First-principles data

We ran MACE-MPA-0 (machine-learned potential) on In3Zn6YLa2Mg3 (F222) and found that its V/N is 22.4 Å³ per atom.